compound  system  theory  remark  result
isolated slab with 6 metal-atom layers built from bulk P21/c HfO2 in the (001) orientation  2×1 cell, bare, 1 Nb on Hf sites and 1 N on O sites per 53 Å² cell, dopants in the outermost cation layer  r2SCAN+rVV10  not checked against measurements  nearest Nb–N separation 1.90 Å; average change in bond vectors far from the dopants 0.02 Å
the reaction Ru(cymene)(tmm)* → Ru(cymene)* + tmm* on Ru(0001) precovered with 7.5 NH per nm²  1.59 nm² cell, cymene: p-cymene, tmm: trimethylenemethane  rev-vdW-DF2  this method missed its lab check on clean surfaces' barriers; the layer has a lower arrangement that the search missed; the layer rearranges into a lower form than its reference; the clean surface's value is doubtful; only an estimate, as no saddle converged; it binds differently on the clean surface  change in apparent activation energy relative to the clean surface, both measured from the gas phase 2.10 eV
the reaction Cu(acac)2(g) + 15 H2O2(g) → Cu(s) + 2 CH2CO(g) + 6 CO2(g) + 20 H2O(g)  acac: acetylacetonate  ωB97M-V with measured sublimation enthalpies  this method missed its lab check  reaction enthalpy at 298 K -46.58 eV
the gas-phase protolysis IrCl(CO)3 + HI → IrI(CO)3 + HCl  -  ωB97M-V//ωB97X-D3(BJ)  this method missed its lab check on transition metals' reaction enthalpies  reaction enthalpy ΔH_r (298 K) -33.5 kJ/mol; molar Gibbs energy change on reaction at 100 °C and a pressure of 1 bar -31.5 kJ/mol; molar Gibbs energy change on reaction at 200 °C and a pressure of 1 bar -30.7 kJ/mol; molar Gibbs energy change on reaction at 300 °C and a pressure of 1 bar -30.0 kJ/mol; molar Gibbs energy change on reaction at 400 °C and a pressure of 1 bar -29.2 kJ/mol